LaPd [Cmcm] | r²SCAN with the coupling to phonons | Sommerfeld coefficient γ in r2SCAN, with any correction for spin-orbit coupling 4.74 mJ/(mol K²)
SnTe₅ [P2/m] | optB86b-vdW | volume 32.2 Å³ per atom
YMnW2O8 [P-1] | r²SCAN+U | calculated band gap 0.98 eV
Ba₂GaGeP [P2₁/m] | derived from AMSET without the carriers' screening of phonons (r²SCAN's bands fitted to HSE06's, with spin-orbit coupling), and from the phonons' Boltzmann equation (r²SCAN) | peak figure of merit with electrons at 600 K for the lattice scaled from 300 K 0.78
ZrAl₄C₄ [P3̄m1] | r²SCAN | shear modulus 130 GPa | Young's modulus 317 GPa
Ge2Sb2S5 [P-3m1] | r²SCAN+rVV10, from the Fermi surface | mean plasma frequency 0.83 eV
ScAsTe [Pnma], temperature: 300 | Boltzmann equation in the hybrid HSE06 | mean lattice thermal conductivity at 300 K by the Boltzmann equation in HSE06 5.12 W/(m K) | lattice thermal conductivity in its worst direction at 300 K by the Boltzmann equation in HSE06 4.07 W/(m K) | ratio of the best direction's lattice thermal conductivity to the worst's at 300 K by the Boltzmann equation in HSE06 1.59 | mean width of the phonons, as a share of their frequency, at 300 K by the Boltzmann equation in HSE06 0.97 % | share of the lattice thermal conductivity that is tunnelling between modes at 300 K by the Boltzmann equation in HSE06 3.23 %
ordered ZnTe₀.₅S₀.₅ [Cm] | r²SCAN+rVV10 | lattice thermal conductivity along a at 300 K by the Boltzmann equation in r2SCAN 10.22 W/(m K) | lattice thermal conductivity along b at 300 K by the Boltzmann equation in r2SCAN 12.46 W/(m K) | lattice thermal conductivity along c at 300 K by the Boltzmann equation in r2SCAN 10.62 W/(m K) | free path beyond which half of the heat is carried at 300 K by the Boltzmann equation in r2SCAN 154.6 nm | mean lattice thermal conductivity with one isotope of each element at 300 K by the Boltzmann equation in r2SCAN 11.60 W/(m K) | share of the heat-carrying phonons' scattering that is by four-phonon collisions at 300 K by the Boltzmann equation in r2SCAN 16.3 %
CaAl₅ [P6/mmm] | r²SCAN | density 2.46 g/cm³ | energy above competing phases 41 meV/atom | cohesive energy 3.48 eV/atom | states at Fermi level 0.36 per eV per atom
double perovskite Ba₂MnMoO₆ [Fm3̄m] | r²SCAN+U | formation energy -2.66 eV per atom
Ag3SbTe3 [R-3], temperature: 300, carriers: holes, doping: 19 | r²SCAN's bands with HSE06's correction to the gap (with spin-orbit coupling) | calculated band gap with spin-orbit coupling 0.86 eV
HfTaSe₄ [C2/m] | r²SCAN | density 7.58 g/cm³ | energy above competing phases 47 meV/atom | cohesive energy 5.28 eV/atom | states at Fermi level 0.35 per eV per atom
HfCu [Cmcm] | rev-vdW-DF2 | volume 16.8 Å³ per atom
SrCaSn [Pnma] | HSE06 | calculated least direct gap 0.67 eV
RbAg3Te2 [C2/m], (111) surface | r²SCAN+rVV10 | surface energy 0.38 J/m²
ScTi₄N₅ [C2/m] | r²SCAN | phonon-limited resistivity at 300 K 26.8 μΩ cm